First-principles data

PBEsol gives BC8 elemental silicon (110) (4.7 Å film, hydrogen-capped) a surface energy referenced to the bulk and molecular H₂ of 0.134 J/m2. PBE+D3(BJ) gives the (110) surface of 3C-SiC (F-43m) (9.3 Å film, hydrogen-capped) a surface energy referenced to the bulk and molecular H₂ of 0.196 J/m2. PBE predicts that 4H-germanium (0001) (13.4 Å film, hydrogen-capped) has a surface energy referenced to the bulk and molecular H₂ of 0.279 J/m2. PET-MAD-S 1.6 (machine-learned potential) gives 2H-SiGe (101̄0) (6.8 Å film, hydrogen-capped) a surface energy referenced to the bulk and molecular H₂ of 0.275 J/m2. PBEsol predicts that SnGe (100) (Pmna, #53) (8.6 Å film, hydrogen-capped) has a surface energy referenced to the bulk and molecular H₂ of 0.356 J/m2.